First-principles data

| formula | space group | case | theory | surface energy γ [J m-2] |
|---|---|---|---|---|
| NbRh2 | Cmmm, orthorhombic | (001) face, top layer a half-occupied layer of Nb2Rh, then 3 Rh | r2SCAN | 2.9 |
| ErO(OH) | P2_1/m, monoclinic | (10-1) face, top layer H, then O | r2SCAN | 0.8 |
| trigonal TbH3 | - | (0001) face, top layer 3 H, then H | r2SCAN | 0.6 |
| Ga2AlN3 | Imm2, orthorhombic | (010) face, top layer GaN, then AlN | r2SCAN | 2.0 |
| Ba4Ir2O9 | P-3m1, trigonal | (10-10) face, top layer a half-occupied layer of O, then O | r2SCAN | 1.0 |
| Au2TiAl | Fm-3m, cubic | (100) face, top layer a half-occupied layer of Au, then TiAl | r2SCAN | 1.7 |
| Sb2TeSe5 | Cmcm | (110) surface, ending in 2 Se over Sb2Te | r2SCAN+rVV10 | 0.2 |
| Ag2HgSiS4 | I-42m | (110) surface, ending in half a plane of Ag over S | r2SCAN | 0.4 |
| NaAuS4O14 | P2_1/c, monoclinic | (001) face, top layer O, then O, S, O, O and O | r2SCAN | 0.2 |
| Ba2SrO3 | P-3m1, trigonal | (10-12) face, top layer Ba2SrO3, then Ba2SrO3 | r2SCAN | 0.4 |
| SrZnPF | P4/nmm, tetragonal | (100) face, top layer SrZnPF, then SrZnPF | r2SCAN | 0.8 |
| Sc3Co2Ge3 | Cmcm | (100) surface, ending in Sc3Co2Ge3 over Sc3Co2Ge3 | r2SCAN | 1.9 |
| BaZnSn | P6_3/mmc, hexagonal | (10-12) face, top layer ZnSn, then 2 Ba | r2SCAN | 0.7 |
| La2Ni3 | Cmce, orthorhombic | (110) face, top layer a half-occupied layer of Ni, then LaNi | r2SCAN | 1.1 |
| NbFeSb | F-43m, cubic | (110) face, top layer NbFeSb, then NbFeSb | r2SCAN | 2.1 |
| LaScF6 | Fm-3m, cubic | (100) face, top layer F, then LaScF4 | r2SCAN | 0.5 |
| ordered Ba0.5Sr0.5O2 | C2/m, monoclinic | (010) face, top layer BaSrO4, then BaSrO4 | r2SCAN | 0.5 |
| Ir3Si2 | P-3m1, trigonal | (0001) face, top layer a half-occupied layer of Ir, then Si | r2SCAN | 2.2 |
| Na2CuV2O4F6·2H2O | P2_1/c, monoclinic | (21-1) face, top layer O2F2, then OFH | r2SCAN | 0.3 |
| monoclinic ZnMoO4 | - | (111) face, top layer O, then O | r2SCAN | 0.6 |
| SrZn5 | P6/mmm, hexagonal | (10-11) face, top layer a half-occupied layer of Zn, then Zn and SrZn2 | r2SCAN | 1.0 |
| NaBr·2H2O | P2_1/c, monoclinic | (010) face, top layer H, then O | r2SCAN+rVV10 | 0.3 |
| YCoGe | Pnma, orthorhombic | (101) face, top layer YGe, then Y | r2SCAN | 1.1 |
| Zr3Zn3C | Fd-3m, cubic | (110) face, top layer a half-occupied layer of ZnC, then 2 Zr | r2SCAN | 2.0 |